Computed values

[SevenNet-0 (machine-learned potential)] MnPt₆Zn₅ in Immm (remark: not the ground state; without LO-TO splitting): highest zone-center phonon = 213 cm-1
[PET-MAD-S 1.6+D3(BJ) (machine-learned potential)] C23H25NO4 in P-1, at 2 GPa (remark: without LO-TO splitting): highest zone-center phonon = 3243 cm-1
[r2SCAN+D3(BJ)] CH3N3O2S in P-1 (remark: without LO-TO splitting): highest zone-center phonon = 3177 cm-1
[PET-OMAD-S (machine-learned potential)] AgGe₃Sr in I4mm (remark: without LO-TO splitting): highest zone-center phonon = 210 cm-1
[MACE-MPA-0 (machine-learned potential)] Cu₃MgS₂Se₂ in R3m (remark: without LO-TO splitting): highest zone-center phonon = 329 cm-1
[PET-OMat-S (machine-learned potential)] Bi₂LaPb in P4/mmm (remark: without LO-TO splitting): highest zone-center phonon = 100 cm-1
[PBEsol] Cu₄LiY in F4̄3m (remark: without LO-TO splitting): highest zone-center phonon = 326 cm-1
[PET-OMat-S (machine-learned potential)] CrGa₃ in I4/mmm (remark: not the ground state; without LO-TO splitting): highest zone-center phonon = 209 cm-1